{"compound": "AlB4N5", "space_group": "#160", "method": "HSE06", "computed smallest direct gap [eV]": 5.529}